a bilayer of MoSiGeN4 (N-Si-N-Mo-N-Ge-N from the bottom) on WSi2N4 in AbBcBbA CbBaBbC stacking, sites lettered from the bottom, anions in capitals, strained to a common lattice
functional: LDA
remark: not checked against measurements
ΔE relative to AbBcBbA BaAcAaB stacking: 44.70 meV per unit cell
spacing of the atomic planes bounding the van der Waals gap: 3.185 Å
Δφ (electrostatic potential in vacuum, above minus below): -563.2 mV
interlayer shear mode (SM) frequency for rigid layers: 5.8 cm^-1
rigid-layer breathing mode frequency: 20.7 cm^-1